Calculated properties

Task: estimate the HSE06@PBE result for a sheet of skippenite (Bi2Se2Te) [R-3m] (3 layers).
Answer: IP 5.69 eV

Q: What does PBEsol give for the neutral Vac(N) defect (site 3 of 4) in ordered Ge1.5Sn1.5N4 [#5] (28-atom cell, from the pure elements)?
A: The defect formation energy is 1.79 eV.

Q: What does PBEsol give for Ba2SnPbO6 [#87] (remark: doubtful: the cell and its end members may not have kept one structure)?
A: The energy relative to the composition-weighted average of BaPbO3 and BaSnO3 in their I4/mcm forms is 6.085 meV atom⁻¹.

Q: What does rSCAN give for a two-dimensional (2D) nanosheet of PbTiBr6 [#146] (1 layer)?
A: The E_vac − E_CBM is 5.44 eV.

Task: estimate the LAK result for ordered Hf0.8Zr0.2N [#12].
Answer: electronic DOS in a window of about ±0.4 eV centered on the Fermi energy 0.296 states/eV per atom

Task: estimate the PBE result for Al3Nb3N8 [#6].
Answer: conduction-band effective mass 1.06 m_0

Q: What does PBEsol give for the MnCoAl2 (110) surface [#123] (7.9 Å film)?
A: The specific surface energy is 2.34 J m-2.

Task: estimate the PET-MAD-S 1.6 (machine-learned potential) result for Ta4Zn5 [#139].
Answer: ΔE_f -0.08 eV per atom

Q: What does rev-vdW-DF2 give for a sheet of ScHO2 [Cmc21] (3 layers)?
A: The IP is 5.49 eV.

Q: What does PET-OMAD-S (machine-learned potential) give for the KHg2 (110) surface [#74] (6.5 Å film)?
A: The specific surface energy is 0.32 J m-2.

Q: What does PBE+D3(BJ) give for a two-dimensional (2D) nanosheet of WMo2S6 [#8] (2 layers) (remark: doubtful)?
A: The IP is 5.31 eV.

Q: What does PBEsol give for the TiNbMo2 (010) surface [#44] (6.7 Å film) (remark: doubtful: it includes the strain energy of another functional's geometry)?
A: The specific surface energy is 2.87 J m-2.

Q: What does revPBE+D3(BJ) give for the wurtzite InN (10-10) surface (6.2 Å film)?
A: The calculated E_g^dir is 0.816 eV.
Experiment gives bulk InN (P63mc) a band gap of 0.7 eV (approximate).

Task: estimate the PBEsol result for the Mn2Au5 (100) surface [#12] (4.5 Å film).
Answer: mean nearest-neighbour (NN) spacing 2.727 angstrom, film thickness measured between the outermost atomic centers 3.536 angstrom and shortest nearest-neighbor distance 2.712 angstrom

Q: What does WC give for the (100) surface of TiMo5 [P2/m] (8.3 Å film) (remark: doubtful: it includes the strain energy of another functional's geometry)?
A: The specific surface energy is 3.60 J m-2.

Q: What does optB86b-vdW give for WMoS2Te2 [#6]?
A: The electronic DOS in a window of about ±0.4 eV centered on the Fermi energy is 0.305 states/eV per atom.